| Compound | Space group | System | Theory | Remark | Net spin moment (charge +1) [μB] |
|---|---|---|---|---|---|
| polar orthorhombic HfO₂ | #29 | La-Sc pair (LaHf–ScHf) | HSE06 | the host may rearrange around La_Hf–Sc_Hf(+1) | 1 |